Calculated properties

With GGA-PBE, we obtain for ordered GaP0.5As0.5 (Cmm2, #35) a calculated smallest direct gap of 1.197 eV. Measurements on GaP0.5As0.5 (alloy, F-43m) find a smallest direct gap of 2.04 eV (polycrystal, 1e+17 carriers per cm³, 300 K, electroreflectance).
With GGA-PBEsol, we obtain for TlGeI3 (R3m) (+0.8% uniaxial strain along [0001]) a mean electron mass of 0.17 m_e.
Calculations on CaMnSnO4 (Imma) with MACE-MPA-0 (machine-learned potential) yield a shear modulus (Hill average) of 34.26 GPa and a Young's modulus (Hill average) of 93.90 GPa.
With GW (G0W0 from LDA), we obtain for rutile TiO2 (P42/mnm) (+5.4% shear strain between [110] and [001]) a calculated band gap of 3.10 eV. When unstrained TiO2 (rutile, P42/mnm) is measured, the band gap is 3.0 eV (direct).